compound & space group & theory & remark & result \\
\hline
ScAlNb2Te6 & Pmn2_1 & r2SCAN+rVV10 & - & enthalpy of formation -0.75 eV per atom \\
Pd2HfO5 & P2/m & r2SCAN meta-GGA & the magnetic order is undecided & maximum local magnetic moment 0.28 Bohr magnetons; J_s 0.02 T; Fermi-level spin polarization magnitude 41 %; E(lowest non-FM order) − E(FM) 0.0 meV per magnetic atom \\
Mn2GaGe & I4mm & r2SCAN meta-GGA & - & enthalpy of formation -0.11 eV per atom \\
MgMoO3 & Cmcm & r2SCAN+U & - & net spin moment 0.00 μ_B/atom \\